DFT results

Crystal & System & Method & Remark & Thermochemical threshold at 0 K [eV] \\
\hline
dissociative attachment process e + AsI$_2$ → I⁻ + AsI in the gas phase & - & PBE0-D3(BJ)//ωB97X-D3(BJ) & not checked against measurements & -0.90 \\
gas-phase dissociative attachment (e + InCl$_2$(OSiH$_3$) → SiH$_3$O⁻ + InCl$_2$) & - & PBE0-D3(BJ)//ωB97X-D3(BJ) & not checked against measurements & 0.40 \\
gas-phase dissociative electron attachment e⁻ + PhNO2 → Ph + NO2⁻ & parent molecule: nitrobenzene & r2SCAN-D4//ωB97X-D3(BJ) & not checked against measurements & 0.93 \\
electron-induced heterolytic cleavage AuCl(N$_2$) → Au(N$_2$)⁺ + Cl⁻ with isomerization of the cation in the gas phase & - & CCSD(T)//ωB97X-D3(BJ) & not checked against measurements & 8.63 \\
gas-phase ion-pair dissociation e⁻ + MoF$_4$Cl$_2$ → MoF$_4$Cl⁺ + Cl⁻ + e⁻ & - & PBE0-D3(BJ)//ωB97X-D3(BJ) & not checked against measurements & 8.03 \\
gas-phase dissociative electron attachment e⁻ + HfF4(NCMe) → HfF3(NCMe) + F⁻ & NCMe: acetonitrile & B2GP-PLYP-D3(BJ)//ωB97X-D3(BJ) & not checked against measurements & 3.25 \\
gas-phase dissociative electron attachment e⁻ + nBuOH → CH2CH2OH⁻ + C2H5 & parent molecule: 1-butanol & PBE0-D3(BJ)//ωB97X-D3(BJ) & not checked against measurements & 3.09 \\
the gas-phase dissociative electron attachment e⁻ + Nb(O)H3 → NbH3⁻ + O & - & ωB97M-V//ωB97X-D3(BJ) & not checked against measurements; unsure, as CCSD(T) disagrees & 6.44 \\
gas-phase dissociative attachment (e + BF(NH$_2$) → NH$_2$⁻ + BF) & - & CCSD(T)//ωB97X-D3(BJ) & not checked against measurements & 2.49 \\
the gas-phase dissociative ionization e⁻ + Si(O)H(OH) → Si(O)H + OH⁺ + 2 e⁻ & - & PBE0-D3(BJ)//ωB97X-D3(BJ) & not checked against measurements & 18.18 \\
the gas-phase dissociative ionization e⁻ + Ru(allyl)I(CO) → RuI(CO) + allyl⁺ + 2 e⁻ & - & ωB97M-V//ωB97X-D3(BJ) & not checked against measurements; a ground state's spin is unsure & 11.17 \\
gas-phase dissociative ionization e⁻ + W(NMe2) → W + NMe2⁺ + 2 e⁻ & - & B2GP-PLYP-D3(BJ)//ωB97X-D3(BJ) & not checked against measurements; includes a large, rough spin-orbit shift; a ground state's spin is unsure; the ion is taken intact, though it has a lower isomer & 12.57 \\
gas-phase reaction e + SO(OH)$_2$ → OH⁺ + SO(OH) + 2e & parent molecule: sulfurous acid & PBE0-D3(BJ)//ωB97X-D3(BJ) & not checked against measurements & 15.98 \\
the gas-phase dissociative electron attachment e⁻ + SnMe2(NH2)2 → SnMe(NH2)2 + CH3⁻ & - & r2SCAN-D4//ωB97X-D3(BJ) & not checked against measurements & 2.61 \\
gas-phase ion-pair formation e⁻ + AlHEt2 → AlHEt⁺ + C2H5⁻ + e⁻ & - & r2SCAN-D4//ωB97X-D3(BJ) & not checked against measurements & 10.04 \\
gas-phase DEA reaction InH(OH) + e⁻ → In(OH)⁻ + H & - & B2GP-PLYP-D3(BJ)//ωB97X-D3(BJ) & not checked against measurements & 0.70 \\
gas-phase DEA reaction SeHBr + e⁻ → SeBr⁻ + H & - & PBE0-D3(BJ)//ωB97X-D3(BJ) & not checked against measurements & 0.54 \\
gas-phase ion-pair formation e⁻ + Ir(NMe2)2 → Ir(NMe2)⁺ + NMe2⁻ + e⁻ & - & ωB97M-V//ωB97X-D3(BJ) & not checked against measurements; a ground state's spin is unsure & 10.10 \\
gas-phase dissociative ionization e⁻ + GaH(OEt) → GaH⁺ + OEt + 2 e⁻ & - & ωB97M-V//ωB97X-D3(BJ) & not checked against measurements; a structure keeps a stray imaginary mode & 10.64 \\
gas-phase ion-pair formation e⁻ + AsH2(OSiMe3) → AsH2⁻ + OSiMe3⁺ (rearranged) + e⁻ & - & B2GP-PLYP-D3(BJ)//ωB97X-D3(BJ) & not checked against measurements & 8.27 \\
gas-phase dissociative electron attachment e⁻ + TiCl4(NCMe) → TiCl4⁻ + MeCN & NCMe: acetonitrile & ωB97M-V//ωB97X-D3(BJ) & not checked against measurements & -2.74 \\
O⁺ fragment ion production via e⁻ + AsO$_2$Cl → AsOCl + O⁺ + 2e⁻ in the gas phase & - & ωB97M-V//ωB97X-D3(BJ) & not checked against measurements & 16.44 \\
gas-phase DEA channel GaH(OH)$_2$ + e⁻ → GaH(OH)⁻ + OH & - & B2GP-PLYP-D3(BJ)//ωB97X-D3(BJ) & not checked against measurements & 3.16 \\
gas-phase dissociative ionization e⁻ + YCp2 → YCp + Cp⁺ + 2 e⁻ & - & PBE0-D3(BJ)//ωB97X-D3(BJ) & not checked against measurements; a ground state's spin is unsure & 12.52 \\
gas-phase dissociative electron attachment e⁻ + AlCl2(dmp) → AlCl2 + dmp⁻ & dmp: 3-dimethylaminopropyl & B2GP-PLYP-D3(BJ)//ωB97X-D3(BJ) & not checked against measurements & 4.82 \\
gas-phase dissociative ionization e⁻ + AcOMe → CH3OC(O)CH2⁺ (rearranged) + H + 2 e⁻ & parent molecule: methyl acetate & CCSD(T)//ωB97X-D3(BJ) & - & 12.66 \\
gas-phase DI process e⁻ + AcOH → 2e⁻ + CH$_3$CO⁺ + OH & parent molecule: acetic acid & PBE0-D3(BJ)//ωB97X-D3(BJ) & - & 11.65 \\
the gas-phase dissociative ionization e⁻ + BF3(OH2) → BF3 + H2O⁺ + 2 e⁻ & - & B2GP-PLYP-D3(BJ)//ωB97X-D3(BJ) & not checked against measurements & 12.76 \\
the gas-phase ion-pair formation e⁻ + ReO2Cl → ReOCl⁺ + O⁻ + e⁻ & - & r2SCAN-D4//ωB97X-D3(BJ) & not checked against measurements & 14.36 \\
gas-phase dissociative ionization e⁻ + GaMe2(NSi2H6) → GaMe2 + NSi2H6⁺ (rearranged) + 2 e⁻ & - & B2GP-PLYP-D3(BJ)//ωB97X-D3(BJ) & not checked against measurements & 10.12 \\
gas-phase ion-pair formation e⁻ + LaMe3 → LaMe2⁺ + CH3⁻ + e⁻ & - & PBE0-D3(BJ)//ωB97X-D3(BJ) & not checked against measurements & 7.92 \\
the gas-phase ion-pair formation e⁻ + As(OEt)3 → As(OEt)2⁺ + OEt⁻ + e⁻ & - & r2SCAN-D4//ωB97X-D3(BJ) & not checked against measurements & 8.31 \\